First-principles data

| Compound | Case | Method | Remark | Result |
|---|---|---|---|---|
| amorphous SiO2 with 4.1 OH per 100 Å² of surface | reaction C5H15N2Si* + H* → CH4 + C4H12N2Si* at a full inhibitor layer of tris(dimethylamino)(methyl)silane (bound by SiMe(NMe2)3 + H* → SiC5H15N2* + C2H7N; 1.4 per nm²), 1.45 nm² surface unit cell | transition-state theory on r2SCAN+rVV10 | this method missed its lab check on layers' densities and losses; one patch of a glass that a learned potential made; the saddle may be that of another motion; the slab has a lower form | log10 of the net rate per site in s⁻¹, ignoring competing reactions (150 °C) -18.8; log10 of the net rate per site in s⁻¹, ignoring competing reactions (250 °C) -12.5; log10 of the net rate per site in s⁻¹, ignoring competing reactions (350 °C) -8.3; log10 of the net rate per site in s⁻¹, ignoring competing reactions (450 °C) -5.2 |
| NH2/NH-terminated amorphous Si3N4 (4.3 NH2/nm², 4.3 NH/nm²) | reaction [C5H7O2]* + Mo(PhEt)2 → [C5H7O2]Mo(PhEt)* + PhEt (Mo(PhEt)2 = bis(ethylbenzene)molybdenum) at a full inhibitor layer of acetylacetone (enol) (bound by Hacac + NH2* → C5H7O2* + NH3; 3.4 per nm²), less one molecule per cell,, 1.16 nm² periodic slab, gas held at 10 Pa | transition-state theory on HSE06-D3(BJ)//r2SCAN+rVV10 | not checked against measurements; crowded by its periodic images; from a constrained structure, not a true saddle; its edge-sharing tetrahedra may be unusually reactive; one patch of a glass that a learned potential made; the slab has a lower form; the top may be a constrained point on the way into the layer; with estimated vibrations | log10 of the net rate per site in s⁻¹, ignoring competing reactions (150 °C) -13.4; log10 of the net rate per site in s⁻¹, ignoring competing reactions (250 °C) -11.4; log10 of the net rate per site in s⁻¹, ignoring competing reactions (350 °C) -10.1 |
| amorphous HfO2 with 6.7 OH per nm² | reaction [C4H9S]* + HfI4 → I* + [C4H9S]HfI3 at a full inhibitor layer of butanethiol (bound by BuSH + OH* → C4H9S* + H2O; 3.3 per nm²), less one molecule per cell,, 1.19 nm² cell, gas at 10 Pa | transition-state theory on ωB97M-V//r2SCAN+rVV10 | not checked against measurements; from a constrained structure, not a true saddle; in the adsorbed product the ligand only bridges to the surface; one patch of a glass that a learned potential made; with estimated vibrations | log10 of the net rate per site in s⁻¹, ignoring competing reactions (150 °C) -1.1; log10 of the net rate per site in s⁻¹, ignoring competing reactions (250 °C) 0.8; log10 of the net rate per site in s⁻¹, ignoring competing reactions (350 °C) 3.5 |
| amorphous Al2O3 with 7.2 OH per nm² | reaction O-H* + MoCp2H2 → O-MoH2(C5H5)* + CpH (MoCp2H2 = bis(cyclopentadienyl)dihydridomolybdenum) at a full inhibitor layer of acetic acid (bound by AcOH + OH* → C2H3O2* + H2O; 5.4 per nm²), 1.11 nm² cell, gas at 10 Pa | transition-state theory on r2SCAN+rVV10 | not checked against measurements; one patch of a glass that a learned potential made; the reference layer relaxed to a lower form; the slab has a lower form; with estimated vibrations | log10 of the net rate per site in s⁻¹, ignoring competing reactions (150 °C) -42.9; log10 of the net rate per site in s⁻¹, ignoring competing reactions (250 °C) -34.8; log10 of the net rate per site in s⁻¹, ignoring competing reactions (350 °C) -29.4 |
| W(110) (clean surface) | reaction Hf(NMe2)4 → Hf(NMe2)3* + NMe2* (Hf(NMe2)4 = tetrakis(dimethylamido)hafnium) at a full inhibitor layer of methanesulfonic acid (bound by MeSO3H → CH3SO3* + ½ H2; 6.1 per nm²), 1.48 nm² periodic slab, gas held at 10 Pa | transition-state theory on rev-vdW-DF2//r2SCAN+rVV10 | not checked against measurements; an inhibitor lifts off the surface, over an unknown barrier; from a constrained structure, not a true saddle; includes a rearrangement of the surface; the final products' energy is unknown; the inhibitors move aside, over an unknown barrier; with estimated vibrations | log10 of the net rate per site in s⁻¹, ignoring competing reactions (150 °C) -46.8; log10 of the net rate per site in s⁻¹, ignoring competing reactions (250 °C) -39.2; log10 of the net rate per site in s⁻¹, ignoring competing reactions (350 °C) -34.0 |
| Ru(0001) (clean surface) | reaction HfI4 → HfI3* + I* at a full inhibitor layer of pyridine (bound by pyridine → pyridine*; 2.5 per nm²), 1.57 nm² periodic slab, gas held at 10 Pa | transition-state theory on r2SCAN+rVV10 | not checked against measurements; from a constrained structure, not a true saddle; the inhibitors move aside, over an unknown barrier; the product can fall back, so it assumes a further step that takes 1 s; with estimated vibrations | log10 of the net rate per site in s⁻¹, ignoring competing reactions (150 °C) 4.0; log10 of the net rate per site in s⁻¹, ignoring competing reactions (250 °C) 2.0; log10 of the net rate per site in s⁻¹, ignoring competing reactions (350 °C) -0.6 |